## clean (100)-oriented TiN surface, reaction [C2H5O]* + MoF6 → F* + [C2H5O]MoF5 at a full inhibitor layer of ethanol (bound by EtOH → C2H5O* + ½ H2; 6.7 per nm²), surface cell area 1.78 nm², p = 10 Pa
transition-state theory on optB88-vdW//r2SCAN+rVV10 results
remark: not checked against measurements; each molecule is taken to wait as the bound ion; from a constrained structure, not a true saddle; its electronic state is in doubt; other bonds change too; the adsorbed precursor is ionized, so this holds only at about one per cell; with estimated vibrations
log10 of the net turnover frequency in s⁻¹ at 250 °C, neglecting competing reactions: -3.5
log10 of the net turnover frequency in s⁻¹ at 400 °C, neglecting competing reactions: -1.3
log10 of the net turnover frequency in s⁻¹ at 550 °C, neglecting competing reactions: -1.1